DFT results

When Hg at the Li position (HgLi) in RbLiO (No. 194) (on 1 of 8 sublattice sites) is calculated with LDA, the substitution energy is 3.69 eV.
When Se at the N position (SeN) in titanium nitride (on 1 of 16 sublattice sites) is calculated with PBEsol, the substitution energy is 5.23 eV.
When P at the B position (PB) in perovskite-type LaRh3B (on 1 of 8 sublattice sites) is calculated with r2SCAN+SOC (remark: doubtful: it includes the strain energy of another functional's geometry), the substitution energy is -0.76 eV.
When As at the S position (AsS) (next to 3 Mo) in TiMoS4 (No. 187) (on 1 of 16 sublattice sites) is calculated with LDA, the substitution energy is 1.94 eV.
When Cd at the Al position (CdAl) in CuZn2AlSe4 (No. 121) (on 1 of 4 sublattice sites) is calculated with PBEsol (remark: doubtful: it includes the strain energy of another functional's geometry), the substitution energy is 1.48 eV.
When Te at the Sb position (TeSb) in Ga2PSb (No. 156) (on 1 of 9 sublattice sites) is calculated with PBEsol, the substitution energy is 0.07 eV.
When Sb substituting for Ta in TiTaNb2N4 (P3m1) (1 in 4) is calculated with r2SCAN (remark: doubtful), the substitution energy is 6.70 eV.
We ran PBEsol on P at the O position (PO) in Ge2N2O (No. 8) (on 1 of 6 sublattice sites) and found that its substitution energy is 4.49 eV.